Simulation summary

Q: What does harmonic transition-state theory on RPBE//rev-vdW-DF2 give for the reaction CH3C(CH2)CH2* + O* → CH3C(CH)CH2* + OH* on Mo(110)?
A: The log₁₀(k1/s⁻¹), forward step, per site with θ = 1 for each adsorbed reactant, T = 200 °C is -0.8, the log₁₀(k1/s⁻¹), forward step, per site with θ = 1 for each adsorbed reactant, T = 300 °C is 1.6, the log₁₀(k1/s⁻¹), forward step, per site with θ = 1 for each adsorbed reactant, T = 400 °C is 3.3 and the log10 of the backward rate constant in site⁻¹ s⁻¹ at 300 °C and unit coverages is 8.0.

Task: estimate the harmonic transition-state theory on r²SCAN+rVV10//rev-vdW-DF2 result for the elementary step RuO(OH)* + * → RuO* + OH* on Ru(10-11) (remark: the same calculation in rev-vdW-DF2 missed its lab check on barriers).
Answer: log10 of the rate constant of the forward reaction in s⁻¹ at 200 °C 6.2, log10 of the rate constant of the forward reaction in s⁻¹ at 300 °C 7.4, log10 of the rate constant of the forward reaction in s⁻¹ at 400 °C 8.3 and log10 of the backward rate constant in site⁻¹ s⁻¹ at 300 °C and unit coverages 7.8